DFT results

DFT (r2SCAN) predicts that substitutional Mn at the Ir site of the Σ5 (310)[001] symmetric tilt grain boundary in CsCl-type IrAl (substitutional at the most compressed Ir site, one solute per 0.85 nm²) (remark: not checked against measurements) has a solute binding energy relative to a substitutional site in bulk IrAl, negative if bound of 0.59 eV.